First-principles data

The (110) surface of TaTiRu2 (P4/mmm) (6.5 Å film) was studied in GGA-PBEsol, where its ⟨d_NN⟩ equals 2.625 angstrom, its film thickness (nucleus to nucleus) equals 4.441 angstrom and its shortest interatomic distance equals 2.573 angstrom.
The (110) surface of CoFe2Mn (P4/mmm) (film thickness 5.9 Å) was studied in GGA-PBEsol, where its ⟨d_NN⟩ equals 2.379 angstrom, its film thickness (nucleus to nucleus) equals 4.205 angstrom and its shortest interatomic distance equals 2.348 angstrom.
A sheet of InGaS2 (P3m1) (2 layers) was studied in PBE+D3(BJ), where its ⟨d_NN⟩ equals 2.443 angstrom, its height difference Δz between the highest and lowest atoms equals 12.88 angstrom and its average layer spacing d_avg equals 7.818 angstrom.
The (11-20) surface of β-BiKS2 (film thickness 10.4 Å) was studied in r²SCAN, where its ⟨d_NN⟩ equals 2.812 angstrom, its film thickness (nucleus to nucleus) equals 8.719 angstrom and its shortest interatomic distance equals 2.615 angstrom.
Within GGA-PBEsol, the (001) surface of W2MoSi6 (C222) (13.2 Å film) is found to have a ⟨d_NN⟩ of 2.497 angstrom, a film thickness (nucleus to nucleus) of 11.09 angstrom and a shortest interatomic distance of 2.431 angstrom.
A sheet of BiInSb2Te6 (Cm) (1-layer) was studied in PBE+D3(BJ), where its ⟨d_NN⟩ equals 2.991 angstrom, its height difference Δz between the highest and lowest atoms equals 7.437 angstrom, its cell length a equals 4.278 angstrom and its cell parameter along the b axis equals 7.341 angstrom.
Within GGA-PBE, the (100) surface of GeLaPt2Si (P4/nmm) (film thickness 6.5 Å) is found to have a ⟨d_NN⟩ of 2.606 angstrom, a film thickness (nucleus to nucleus) of 4.575 angstrom and a shortest interatomic distance of 2.390 angstrom.
Within GGA-PBE, the (100) surface of tetragonal O3SrTi (I4/mcm) (film thickness 11.1 Å) is found to have a ⟨d_NN⟩ of 1.999 angstrom, a film thickness (nucleus to nucleus) of 10.40 angstrom and a shortest interatomic distance of 1.764 angstrom.
The (11-20) surface of As2Ga2InP (P3m1) (film thickness 8.1 Å) was studied in GGA-PBEsol, where its ⟨d_NN⟩ equals 2.419 angstrom, its film thickness (nucleus to nucleus) equals 7.092 angstrom and its shortest interatomic distance equals 2.319 angstrom.
Within GGA-PBEsol, the (100) surface of CdZn4Se5 (I-4m2) (6.1 Å film) is found to have a ⟨d_NN⟩ of 2.427 angstrom, a film thickness (nucleus to nucleus) of 4.551 angstrom and a shortest interatomic distance of 2.390 angstrom.
Within GGA-PBE, the (11-20) surface of EuGe2-type CaSi2 (P-3m1) (7.8 Å film) is found to have a ⟨d_NN⟩ of 2.652 angstrom, a film thickness (nucleus to nucleus) of 6.360 angstrom and a shortest interatomic distance of 2.327 angstrom.
The (11-20) surface of NiPd (R-3m) (film thickness 3.9 Å) was studied in LDA, where its ⟨d_NN⟩ equals 2.440 angstrom, its film thickness (nucleus to nucleus) equals 2.643 angstrom and its shortest interatomic distance equals 2.251 angstrom.
Within GGA-PBEsol, the (001) surface of B27 SiTi (film thickness 12.4 Å) is found to have a ⟨d_NN⟩ of 2.450 angstrom, a film thickness (nucleus to nucleus) of 11.58 angstrom and a shortest interatomic distance of 2.369 angstrom.
The (001) surface of rock-salt SnSe (Fm-3m) (17.8 Å film) was studied in GGA-PBEsol, where its ⟨d_NN⟩ equals 2.797 angstrom, its film thickness (nucleus to nucleus) equals 14.79 angstrom and its shortest interatomic distance equals 2.762 angstrom.
The (11-20) surface of ordered In0.5Ga0.5As0.5Sb0.5 (R3m) (film thickness 8.8 Å) was studied in GGA-PBE, where its ⟨d_NN⟩ equals 2.606 angstrom, its film thickness (nucleus to nucleus) equals 7.757 angstrom and its shortest interatomic distance equals 2.506 angstrom.
Within GGA-PBEsol, the (110) surface of B2 CoFe (Pm-3m) (film thickness 7.9 Å) is found to have a ⟨d_NN⟩ of 2.378 angstrom, a film thickness (nucleus to nucleus) of 5.982 angstrom and a shortest interatomic distance of 2.330 angstrom.